oxygen vacancy in amorphous mixed In–Zn oxide, metal ratio In:Zn = 1:3, E_F = E_CBM, μ = ½E(O2) by HISS (remark: a learned potential made the glass; not checked against measurements) → standard deviation over samples of the lowest formation energy plus long-range migration barrier (charge +2) 0.31 eV
interstitial H in amorphous In-Zn-O with an In/Zn atomic ratio of 1/2, E_F = E_CBM, μ = ½E(H2) by HISS (remark: a learned potential made the glass; the activation energy is too high, to judge by measurements) → standard deviation over samples of the lowest formation energy plus long-range migration barrier (charge +1) 0.15 eV